Computed values

According to SCAN+rVV10, tetragonal Sn$_2$CdMgSb$_4$ (I$\bar{4}$) (remark: doubtful: the gap is so narrow that the bands may be crossed or inverted) has a theoretical electronic band gap of 0.05 eV.
At the r2SCAN+rVV10 level, orthorhombic Pd$_4$ScHfMg$_2$Sr$_2$ (C222) shows an electronic DOS in a window of about ±0.2 eV centered on the Fermi energy of 0.561 states/eV per atom.
At the PET-OMAD-S (machine-learned potential) level, cubic CdSrCs$_2$Cl$_6$ (Fm$\bar{3}$m) (+0.8% biaxial strain in the (110) plane) shows a strain energy E$_s$ of 0.523 meV per atom and an average in-plane normal stress (+ tensile, − compressive) of 0.331 GPa.
According to GGA-PBEsol, Si3Ge2Sn (P3m1) (-2.4% uniaxial strain along [0001]) has an electronic DOS in a window of about ±0.2 eV centered on the Fermi energy of 0.094 states/eV per atom, a strain energy E$_s$ of 6.014 meV per atom and a stress along the uniaxial loading direction (positive for tension) of -3.445 GPa.
According to HISS, tetragonal Pb$_2$Mg$_2$Sr (I4/mmm) (remark: doubtful) has an electronic DOS in a window of about ±0.2 eV centered on the Fermi energy of 0.372 states/eV per atom.
According to HSE, monoclinic La$_2$Sr$_2$O$_2$S$_3$ (C2/m) has a theoretical electronic band gap of 3.24 eV.
According to PET-MAD-S 1.6 (machine-learned potential), hexagonal InAg$_5$ (P$\bar{6}$m2) has a shear modulus (VRH average) of 26.16 GPa, an isotropic Young's modulus in the Voigt–Reuss–Hill (VRH) scheme of 69.93 GPa, a c$_{11}$ of 102.6 GPa, a c$_{12}$ of 62.41 GPa, a c$_{13}$ of 46.38 GPa and a c$_{33}$ of 125.9 GPa.
At the SG4 level, trigonal W$_5$Ti (P$\bar{3}$m1) shows an average volume per atom of 15.6 Å³ per atom.